First-principles data

* LaTi2BiO6 (R32, No. 155): PBEsol mean density of states in a window of roughly ±0.2 eV centred on E_F 0.405 states/eV per atom
* Ga2CuSn (Pmm2, No. 25): r2SCAN (remark: doubtful) average band velocity magnitude at E_F 9.605 10⁵ m/s
* MnN (I-4m2, No. 119): WC net magnetic moment μ 0.00 Bohr magnetons per atom
* SnO2 (I4/m, No. 87), -0.8% uniaxial strain along [001]: PBE electron effective mass 0.30 mₑ; vs experimental value: unstrained SnO2 (P42/mnm): electron mass = 0.3 m_e (density-of-states)
* Sb2SeTe2, ultrathin sheet: HSE06 theoretical E_g^dir 1.234 eV
* Li2AgF4 (Cmmm): PBE (remark: doubtful: the average over energy may be far from the value at the Fermi level itself, and can even change the other way) mean density of states in a window of roughly ±0.2 eV centred on E_F 0.672 states/eV per atom
* Pb3ZrTi2O9 (Pmm2): PBEsol G_VRH 41.98 GPa, VRH Young's modulus 110.3 GPa
* BaSnS2 (P2_1/c, No. 14): LDA heat of formation -1.40 eV/atom